Simulation summary

1. Sc2SiSe (R-3m), (11-20) surface, 11.3 Å film: HSE06 calculated band gap 0.00 eV
2. ST12 Ge, (100) facet, 8.9 Å film, hydrogen-capped: r2SCAN calculated band gap 1.38 eV
3. Ba2Pt6GeAs (No. 166): r2SCAN+SOC calculated band gap 0.00 eV
4. CsLuTe2 (No. 194): PBEsol elastic constant C13 19.38 GPa, elastic constant C33 59.45 GPa, elastic constant C44 20.61 GPa, Poisson's ratio (Hill average) 0.252, longitudinal speed of sound in a polycrystal 2.916 km/s, transverse speed of sound in a polycrystal 1.679 km/s
5. Ir2MnTe6, (010)-oriented film, about 8 Å thick (on the ordered crystal's own axes): HSE06 net magnetic moment 0.37 μB per atom
6. Na2PtS2 (No. 71), (100) facet, 10.6 Å film: PBEsol surface energy 1.27 J/m²
7. RbLi2F3 (No. 71), (100) facet, 9.6 Å film: mBEEF ionization potential 7.36 eV
8. ordered Cd0.2Zn0.8Se0.2Te0.8 (No. 8), neutral tellurium vacancy defect (VTe) (site 4 of 4), 30-atom cell, from the pure elements: r2SCAN+SOC (remark: doubtful: it includes the strain energy of another functional's geometry) formation energy 3.32 eV
9. Sc7NiCl12 (No. 148): PBEsol (remark: doubtful: the moment doesn't fit the electron count, so bands are partly filled on this k-mesh) largest spin moment on one atom 0.361 μB
10. Rh4NiZnIn2 (No. 123): r2SCAN density of states within about 0.4 eV of the Fermi level 0.520 states/eV per atom, spin polarisation near the Fermi level -51.73 %, largest spin moment on one atom 1.147 μB
11. VMnFeCo (No. 216): r2SCAN (remark: doubtful) density of states within about 0.2 eV of the Fermi level 0.308 states/eV per atom, mean Fermi velocity 4.374 10⁵ m/s, spin polarisation near the Fermi level 72.85 %, largest spin moment on one atom 3.139 μB
12. MgCd3Se4 (P-43m): PBEsol volume 27.6 Å³ per atom